HSE06 gives an oxygen vacancy near the a-Al2O3/β-Ga2O3(-201) interface (z = 5.0 Å into a-Al2O3 (z = 0 at interface 1), bonding neighbors: 3 Al) (remark: one site in one model; a metastable level; this method missed its lab check; includes rebonding) a vertical level above valence band of β-Ga2O3 (charge 0 to +1) of 2.05 eV, an ionic relaxation energy in charge state +1 after a vertical transition from charge state 0 of 2.01 eV and a total mass-weighted displacement, +1/0 of 6.6 amu^½ Å. HSE06 predicts that an oxygen vacancy near the a-SiO2/β-Ga2O3(-201) interface (β-Ga2O3 side of interface 1, 2.9 Å deep, site bound to 4 Ga atoms) (remark: one site in one model; a metastable level; not converged with the cell's size; this method missed its lab check; includes rebonding) has a vertical level above valence band of β-Ga2O3 (charge -1 to -2) of 4.74 eV, an ionic relaxation energy in charge state -2 after a vertical transition from charge state -1 of 1.54 eV, a vertical level above valence band of β-Ga2O3 (charge -2 to -1) of 1.84 eV, an ionic relaxation energy in charge state -1 after a vertical transition from charge state -2 of 1.36 eV and a total mass-weighted displacement, -1/-2 of 12.1 amu^½ Å.